First-principles data

With r2SCAN, we obtain for the (311) Cu3Au-type Ni3In surface (d_slab = 6.7 Å) (remark: doubtful) a WF of 4.4 eV.

Calculations on the (11-20) W2Al surface [No. 164] (d_slab = 8.9 Å) with PBEsol yield a WF of 4.9 eV.